Computed values

According to PBEsol, the (1 1 1) surface plane of fluorite-type Al2Cu (space group No. 225) (16.5 Å thick layer) has an electronic DOS in a window of about ±0.2 eV centered on the Fermi energy of 0.421 states/eV per atom.
At the PBEsol level, the (1 1 0) surface plane of cubic MnCoSn2 (space group No. 225) (6.7 Å thick layer) (remark: not the ground state) shows an electronic DOS in a window of about ±0.2 eV centered on the Fermi energy of 0.709 states/eV per atom, a spin polarisation near the Fermi level of -22.09 % and a maximum atom-resolved spin moment of 3.519 μ_B.
According to optB88-vdW, the (001) surface of ReTe2 (space group Pa-3) (6.5 Å film) has an electronic DOS in a window of about ±0.2 eV centered on the Fermi energy of 0.596 states/eV per atom.
At the PBEsol level, the (1 1 0) surface plane of cubic PtPdSi (space group No. 216) (4.1 Å thick layer) shows an electronic DOS in a window of about ±0.2 eV centered on the Fermi energy of 0.428 states/eV per atom.
At the PBE+D4 level, rhombohedral Au4Ag (space group No. 166) shows an electronic DOS in a window of about ±0.2 eV centered on the Fermi energy of 0.285 states/eV per atom.
At the optB86b-vdW level, the (1 1 0) surface plane of cubic PdIn (space group No. 221) (13.8 Å thick layer) shows an electronic DOS in a window of about ±0.2 eV centered on the Fermi energy of 0.424 states/eV per atom.
At the r²SCAN+rVV10 level, hexagonal TaGeC2 (space group No. 186) shows an electronic DOS in a window of about ±0.2 eV centered on the Fermi energy of 0.297 states/eV per atom.
At the PBE level, the (0 1 0) surface plane of beta-WP2 (5.6 Å thick layer) shows an electronic DOS in a window of about ±0.2 eV centered on the Fermi energy of 0.760 states/eV per atom.
According to PBE, the (1 1 0) surface plane of tetragonal Ti3Pd5 (space group No. 123) (7.0 Å thick layer) has an electronic DOS in a window of about ±0.2 eV centered on the Fermi energy of 0.902 states/eV per atom.
According to r2SCAN, orthorhombic HfTiVN3 (space group No. 44) has an electronic DOS in a window of about ±0.2 eV centered on the Fermi energy of 0.381 states/eV per atom, a spin polarisation near the Fermi level of 8.95 % and a maximum atom-resolved spin moment of 1.828 μ_B.
According to PBEsol, a (111)-oriented film of MgAg3 (thickness ~9 Å, Cd replacing the outermost Ag atoms) (remark: doubtful) has an electronic DOS in a window of about ±0.2 eV centered on the Fermi energy of 0.395 states/eV per atom.
According to LDA, RuCoAl2 (space group P4/mmm) has an electronic DOS in a window of about ±0.2 eV centered on the Fermi energy of 0.587 states/eV per atom and a mean magnitude of the group velocity on the Fermi surface of 3.840 10⁵ m/s.